DFT results

Q: What does MACE-MPA-0 (machine-learned potential) give for the neutral point defect Cs(K) in ordered Cs0.5K0.5CdP (space group P-3m1) (24-atom supercell, elemental reference states)?
A: The defect formation energy is 0.33 eV.